Simulation summary

| crystal | symmetry | system | theory | remark | result |
|---|---|---|---|---|---|
| Fe3Pd4Co | I4/mmm, #139 | - | GGA-PBEsol | - | lattice constant a 3.751 Å; lattice constant c 14.87 Å; density 10.35 g/cm³; mean distance to the nearest neighbour 2.637 Å; mean distance from Co to its 12 nearest neighbours 2.641 Å |
| TiVMoCo | F-43m | (110) surface, 10.5 Å film | HSE | - | theoretical band gap 0.00 eV |
| Sc3NiGa2Al3 | P31m, #157 | gallium-site copper (Cu_Ga), 1 in 6 | mBEEF | doubtful: it includes the strain energy of another functional's geometry | substitution energy 0.69 eV |
| Mg2TiIr5B2 | P4/mbm | Ag substituting for Ir (4-fold site), 1 in 20 | GGA-PBEsol | - | substitution energy 2.07 eV |
| CrSnO2 | P63/mmc, #194 | neutral tin-on-chromium antisite (Sn_Cr), 32-atom cell | r2SCAN+rVV10 | - | density of states within about 0.4 eV of the Fermi level 0.117 states/eV per atom; spin polarisation near the Fermi level 3.99 %; net spin moment of the cell 20.86 μB; largest spin moment on one atom 2.619 μB |
| MnNi2S6 | C2/m, #12 | isolated sheet, 1 layer | PBEsol+DMFT | - | largest lasting moment of a d shell in the paramagnet 3.106 μB; largest instantaneous moment of a d shell 3.350 μB |
| BaCaAg2Zn2 | C2/m, #12 | calcium-site strontium (Sr_Ca), 1 in 4 | HSE | - | substitution energy 0.26 eV |
| CrAl4 | I4/m | (101) surface, 12.1 Å film | HSE | - | density of states within about 0.2 eV of the Fermi level 0.368 states/eV per atom; spin polarisation near the Fermi level -22.60 %; largest spin moment on one atom 3.458 μB |
| LaY4Ag | P4/mmm, #123 | (110)-oriented surface, 10.1 Å film | r2SCAN+SOC | - | density of states within about 0.2 eV of the Fermi level 1.349 states/eV per atom |
| CaTi2O4 | Cmcm, #63 | titanium-site antimony (Sb_Ti), 1 in 12 | HSE | doubtful: the cell isn't fully relaxed | substitution energy 6.97 eV |
| Sb6Se2Te7 | Cm | sheet, 1 layer | SevenNet-0+D3(BJ) (machine-learned potential) | - | formation energy -0.11 eV per atom |
| Hf4BC3 | Pm-3m | - | r²SCAN | - | density of states within about 0.4 eV of the Fermi level 0.247 states/eV per atom |
| Nb3CrAl2C2 | P3m1 | (11-20) surface, 7.6 Å film | r²SCAN | doubtful | surface energy 2.49 J/m² |
| orthorhombic cobalt diselenide | Pnnm, #58 | (010)-oriented surface, 8.6 Å film | HSE | doubtful: it includes the strain energy of another functional's geometry | surface energy 0.38 J/m² |
| Y2Pt6P | R-3m, #166 | (0001)-oriented surface, 11.3 Å film | GGA-PBEsol | - | theoretical band gap 0.00 eV |
| TaPtCuZn | F-43m | Ni substituting for Pt, 1 in 8 | r²SCAN | - | substitution energy 0.99 eV |
| SbAsO3 | P21/c, #14 | isolated sheet, 2 layers | rVV10 | - | theoretical band gap 3.41 eV |
| UPdGa | P-62m, #189 | (10-10)-oriented surface, 11.7 Å film | MACE-MPA-0 (machine-learned potential) | - | surface energy 1.48 J/m² |
| Hg5SeTe4 | I-4, #82 | mercury-site gold (Au_Hg) (next to 4 Te), 1 in 15 | optB88-vdW | doubtful: it includes the strain energy of another functional's geometry | substitution energy 0.67 eV |
| FeB (iron monoboride) | I41/amd, #141 | - | PBEsol+DMFT | - | largest lasting moment of a d shell in the paramagnet 0.856 μB; largest instantaneous moment of a d shell 1.865 μB; mass enhancement of the quasiparticles 2.469 |
| In4Se3S | P2/m | sheet, 1 layer | HSE06+D3 | - | cleavage energy 0.19 J/m² |
| Zr6C3O2 | C2/m, #12 | neutral vacancy on the oxygen sublattice (V_O), 33-atom cell, from the pure elements | HSE | doubtful: it includes the strain energy of another functional's geometry | formation energy 5.33 eV |
| Sr3BeN2O | P4/mmm, #123 | (110)-oriented surface, 5.3 Å film | BEEF-vdW | - | theoretical smallest direct gap 0.608 eV |
| Tl2ZnSnS4 | C2 | - | GLLB-SC | doubtful | electron effective mass 0.94 electron masses |